Calculations on the (10-11) surface plane of Ca₄S₃ (R-3m) (slab thickness = 10.2 Å) with v2-sregTM yield a work function Φ of 3.79 eV. Calculations on the (010) surface plane of SnZnBa₂ (P2₁/m) (slab thickness = 14.4 Å) with GGA-PBEsol yield a work function Φ of 2.62 eV. With GGA-PBEsol, we obtain for the (100) surface plane of NiCoCaSi₂ (I-4m2) (slab thickness = 3.9 Å) a work function Φ of 3.96 eV. Calculations on the (10-10) surface plane of Sn₃Rh₂IrSc₃ (P-62m) (slab thickness = 12.8 Å) with r2SCAN+SOC yield a work function Φ of 4.05 eV. With HSEsol, we obtain for the (10-10) surface plane of CuAu₃ (R-3m) (slab thickness = 8.2 Å) a work function Φ of 5.09 eV. With DFT-LDA, we obtain for the (001) surface of MoNi2 (I4/mmm) (16.1 Å film) a work function Φ of 4.58 eV. Calculations on the (010) surface plane of Zn₂Ca₃Ge₄ (C2/m) (slab thickness = 8.4 Å) with vdW-DF3-opt1 yield a work function Φ of 3.58 eV. Calculations on the (110) surface plane of CoIrHfSc (F-43m) (slab thickness = 4.5 Å) with HSE06 hybrid DFT (remark: doubtful) yield a work function Φ of 3.89 eV. With r2SCAN+SOC, we obtain for the (110) surface of HfAuAg (P4/mmm) (9.9 Å film) a work function Φ of 4.52 eV. With GGA-PBEsol, we obtain for the (11-20) surface plane of HfBe₂ (P6/mmm) (slab thickness = 9.4 Å) a work function Φ of 4.30 eV. Calculations on the (100) surface plane of AlV₅ (Cmmm) (slab thickness = 4.3 Å) with BEEF-vdW yield a work function Φ of 4.89 eV. With SOGGA, we obtain for the (101) surface plane of Cu₃ScY₂ (P4/mmm) (slab thickness = 6.4 Å) a work function Φ of 3.40 eV.